At the r2SCAN+U level, MnNb₃(PO₄)₆ [No. 1] shows a G-modulus of 18.6 GPa, an elastic modulus of 50.7 GPa, a negative ratio of transverse to axial strain of 0.36, a ρ of 3.14 g/cm3, a bulk modulus of 59.5 GPa and an elastic anisotropy index Aᵁ of 63. At the r2SCAN + SOC level, K₂La₂O(BO₃)₂ [No. 14] shows a r2SCAN gap with SOC of 4.78 eV. According to r2SCAN meta-GGA, ordered Zr₁.₅Ti₀.₅Cu [No. 99] has a wavelength of the dip in reflectivity of 610 nm and a minimum reflectance of the dip of 57 %. According to r2SCAN shifted to the HSE06 gap, Cs₃AgF₆ [No. 139] has a n(0) of 1.61, an optical dielectric constant of 2.60, a refractive index at a wavelength of 589 nm of 1.67, a birefringence in the long-wavelength limit of 0.172, a birefringence at 589 nm of 0.239 and a photon energy hν at the 1 per micron onset of direct absorption of 2.35 eV. At the r2SCAN meta-GGA level, Ti6PdSn [Pm-3] shows a total m_s (with SOC) of 0.59 μB per formula unit. According to r2SCAN + SOC, YAlS3 [Pnma] has a r2SCAN gap with SOC of 2.67 eV. According to r2SCAN meta-GGA, MnAg₂Au [No. 25] has a per-atom electron population of the occupied Mn(3d) states of 5.5, a Mn 3d-band center vs. E_F (occupied states) of -3.49 eV, a per-atom electron population of the occupied Ag(4d) states of 9.9, an Ag 4d-band center vs. E_F (occupied states) of -4.89 eV, a per-atom electron population of the occupied Au(5d) states of 9.7 and an Au 5d-band center vs. E_F (occupied states) of -4.83 eV. At the r2SCAN meta-GGA level, Ti₃Mo₂Pd [No. 123] shows an elastic constant C11 of 241 GPa, an elastic constant C12 of 154 GPa, an elastic constant C13 of 128 GPa, an elastic constant C33 of 276 GPa, an elastic constant C44 of 15.3 GPa and an elastic constant C66 of 36.7 GPa.